First-principles data

When CaLaCu$_3$ (Cmcm) is calculated with DFT-r2SCAN, the plasma frequency is 3.92 eV, the rms band velocity at the Fermi level is 4.67 ×10⁵ m/s, the ρλ is 16.2 ×10⁻¹⁶ Ω m², the smallest intraband plasma frequency is 3.42 eV, the maximum plasma frequency is 4.55 eV and the ρλ product along the best axis is 12.5 ×10⁻¹⁶ Ω m².
We ran r²SCAN+rVV10 on C$_{12}$H$_{18}$O$_2$S (C2) and found that its electron effective mass along the b axis is 2.5 m₀, its m$_n$* at 32° to the bc-plane normal is 3.3 m₀ and its electron mass 15° off the [10$\bar{1}$] direction is 13 m₀.